First-principles data

At the PBEsol level, ScInAl2N4 (space group I-4, #82) (remark: doubtful) shows a harmonic average of the effective mass of holes over crystal directions of 1.562 m_e.

At the PBEsol level, AgSeVO5 (space group Pbcm, #57) (-0.75% biaxial strain in the (100) plane) shows a harmonic average of the effective mass of holes over crystal directions of 2.776 m_e, an elastic strain energy of 0.644 meV/atom and an average in-plane normal stress (+ tensile, − compressive) of -0.891 GPa.

At the r2SCAN level, GeSi3 (space group P3m1, #156) (+3% biaxial strain in the (0001) plane) shows a harmonic average of the effective mass of holes over crystal directions of 0.190 m_e, an elastic strain energy of 25.05 meV/atom and an average in-plane normal stress (+ tensile, − compressive) of 6.172 GPa.

According to vdW-DF-cx, SnHf5N8 (space group F-43m, #216) has a harmonic average of the effective mass of holes over crystal directions of 0.564 m_e.

According to r2SCAN, Nb2SnO6 (space group P-3m1) (at 2 GPa) has a harmonic average of the effective mass of holes over crystal directions of 1.520 m_e.

According to r2SCAN, cubic perovskite barium titanium oxide (+1.5% uniaxial strain along [110], other dimensions held) has a harmonic average of the effective mass of holes over crystal directions of 1.132 m_e.

At the PBE level, AuCuCl2 (space group P3m1, #156) (remark: doubtful: the gap is so narrow that the bands may be inverted) shows a harmonic average of the effective mass of holes over crystal directions of 0.727 m_e.

According to PBEsol, HfSnZr2O6Se2 (space group Fmm2, #42) has a harmonic average of the effective mass of holes over crystal directions of 0.719 m_e.

At the LDA level, Hf2Si2SO7 (space group Cm, #8) shows a harmonic average of the effective mass of holes over crystal directions of 1.510 m_e.

At the revPBE level, chalcopyrite magnesium silicon nitride (-0.5% uniaxial strain along [001]) (remark: doubtful: the differences between the cells may be largely numerical noise or rounding) shows a harmonic average of the effective mass of holes over crystal directions of 1.443 m_e.

According to PBE+D3(BJ), W3MoS7Se (space group P3m1, #156) has a harmonic average of the effective mass of holes over crystal directions of 0.847 m_e.

According to PBE, SnGe2N4 (space group Pm, #6) (remark: doubtful) has a harmonic average of the effective mass of holes over crystal directions of 2.037 m_e.

At the r2SCAN level, Sc2InAlO6 (space group P-6m2) shows a harmonic average of the effective mass of holes over crystal directions of 1.421 m_e.

At the PBEsol level, K3TaO8 (space group I-42m, #121) (+1.6% biaxial strain in the (001) plane, other dimensions held) (remark: doubtful) shows a harmonic average of the effective mass of holes over crystal directions of 3.882 m_e.

According to LDA, GeBi4Te7 (space group P-3m1, #164) (+2.25% shear strain between [11-20] and [1-100]) has a harmonic average of the effective mass of holes over crystal directions of 0.079 m_e.

At the GLLB-SC level, AlBN2 (space group Amm2, #38) (remark: doubtful) shows a harmonic average of the effective mass of holes over crystal directions of 1.267 m_e.

At the r2SCAN level, Mg2HfZrO6 (space group P4/mmm, #123) (remark: doubtful) shows a harmonic average of the effective mass of holes over crystal directions of 1.619 m_e.

At the PBEsol level, ScGaP2O8 (space group P-4) (+2% biaxial strain in the (001) plane) (remark: doubtful) shows a harmonic average of the effective mass of holes over crystal directions of 4.965 m_e.

According to PBE+D3, cadmium(II) chloride (space group R-3m, #166) (+2% biaxial strain in the (0001) plane) (remark: doubtful) has a harmonic average of the effective mass of holes over crystal directions of 1.429 m_e.

At the PBEsol level, GaAl2B3N6 (space group Cm, #8) (+3% uniaxial strain along [100], other dimensions held) shows a harmonic average of the effective mass of holes over crystal directions of 0.789 m_e, an elastic strain energy of 9.608 meV/atom and a σ (uniaxial, tension positive) of 11.48 GPa.

At the PBE+D3(BJ) level, Ga3P2As (space group P3m1, #156) (+3% shear strain between [11-20] and [0001]) shows a harmonic average of the effective mass of holes over crystal directions of 0.183 m_e.

According to LDA, CdSnO2 (space group P4/nmm, #129) (at 1 GPa) has a harmonic average of the effective mass of holes over crystal directions of 0.773 m_e.

According to AM05, beta-bismuth(III) arsenate (-2% biaxial strain in the (001) plane) has a harmonic average of the effective mass of holes over crystal directions of 0.930 m_e.

At the LDA level, Ge5STe4 (space group Cm, #8) (+2.4% biaxial strain in the (001) plane, other dimensions held) shows a harmonic average of the effective mass of holes over crystal directions of 0.347 m_e.